Q: What does ωB97M-V//r2SCAN+rVV10 give for the reaction O-SiH(NMe2)2* + H2O → O-SiH(NMe2)(OH)* + HNMe2 (co-reactant's ligand exchange; following O-H* + SiH(NMe2)3 → O-SiH(NMe2)2* + HNMe2; the grafted Si is bonded to one O of the surface) on SiO$_{2}$(101) surface (α-cristobalite) bearing 4.9 OH/nm² as single silanols (1.63 nm² surface cell) (remark: not checked against measurements)?
A: The E$_{ads}$ before reaction (negative = bound) is -0.70 eV and the ΔE$_{rxn}$ from the separated reactants to the separated products, at the most favourable site found is -0.50 eV.

Task: estimate the HSE06 + Boltzmann transport with a constant mean free path result for CaGa$_{4}$ (space group I4/mmm) (r2SCAN lattice parameters and atomic positions) (remark: the same calculation in r2SCAN missed its lab check; so anisotropic that a polycrystal's value can lie far from the mean).
Answer: low-field Hall coefficient R$_{0}$ for H ∥ a at T = 295 K 4.18 ×10⁻¹⁰ m³/C, low-field ordinary Hall coeff. (295 K, B ∥ c, n-type negative) 6.83 ×10⁻¹⁰ m³/C and direction-averaged initial slope dρ_H/dB of the ordinary Hall resistivity at 295 K (negative if electron-like) 5.06 ×10⁻¹⁰ m³/C

Task: estimate the HSE06-D3(BJ)//r2SCAN+rVV10 result for the reaction Al(OCH3)2* + F* + CH3OH(g) → Al(OCH3)3* + HF(g) at a top Al atom (originally bonded to 3 O and 3 F) on fluorinated α-phase Al$_{2}$O$_{3}$(0001) with 15.3 F per square nanometre (1.37 nm² surface cell) (remark: not checked against measurements; a state may be metastable).
Answer: energy of reaction for ligand uptake 0.40 eV

Q: What does CCSD(T)//ωB97X-D3(BJ) give for the gas-phase dissociation SnMeF3 → SnMeF2 + F (remark: not checked against measurements)?
A: The dissociation energy at 0 K is 4.98 eV.